Calculated properties

Crystal & Case & Functional & Normal kinetic energy of the departing fragment at 113.43 fs [eV] & Normal kinetic energy of the departing fragment at 146.25 fs [eV] & Normal kinetic energy of the departing fragment at 177.22 fs [eV] & Normal kinetic energy of the departing fragment at 206.95 fs [eV] & Normal kinetic energy of the departing fragment at 241.94 fs [eV] \\
\hline
originally bare monoclinic HfO2(-111) to which HF has been added at 0.8 per nm² & recoil ejection of Hf from the surface, kick along the outward normal to the Hf atom, which has 6 Hf-O and 1 Hf-F bonds to the surface and lies 1.71 Å below the highest atom, 1.31 nm² cell at 0 K, one trajectory after a recoil of 25.3 eV, the departing fragment being the kicked atoms with any ligands that hung on them, less any that have broken away & r²SCAN molecular dynamics & 2.03 & 1.93 & 3.21 & 1.77 & 1.62 \\